the gas-phase dissociative electron attachment e⁻ + CoCl2(NCMe) → CoCl(NCMe)⁻ (rearranged) + Cl (NCMe: acetonitrile) was studied in ωB97M-V//ωB97X-D3(BJ) (remark: not checked against measurements; a ground state's spin is unsure), where its Eth (thermochemical, 0 K) equals 2.76 eV.
Within B2GP-PLYP-D3(BJ)//ωB97X-D3(BJ), the gas-phase dissociative electron attachment e⁻ + Ta(NtBu)(NH2) → Ta(NH2) + NtBu⁻ (remark: not checked against measurements; spin-contaminated) is found to have an Eth (thermochemical, 0 K) of 5.92 eV.